Computed values

| Formula | System | Method | Remark | O 1s core-level shift with respect to O bound to 2 H atoms in gaseous H₂O [eV] | Initial-state contribution to the O 1s core-level shift relative to O bonded to 2 H in gas-phase H₂O [eV] | O 1s final-state shift (screening part only) vs. O bonded to 2 H in H₂O(g) [eV] |
|---|---|---|---|---|---|---|
| (101) surface of α-cristobalite SiO₂ with a single-silanol density of 4.9 nm⁻² | O atom (in AlClHO; bonded to H and Al; accepting an H bond from O) of the adsorbed product of the step O-AlCl2* + H2O → O-AlCl(OH)* + HCl (earlier: AlCl3 monomer binds at O-H and loses Cl as HCl), θ = 0.61 nm⁻² | r2SCAN ΔSCF on r2SCAN+rVV10 geometries | not checked against measurements; the product may have lower forms | -1.86 | 0.06 | -1.92 |